DFT results

- ordered Ba0.5Ca0.5 (Cmmm): r2SCAN+D3(BJ) ΔHf 0.04 eV/atom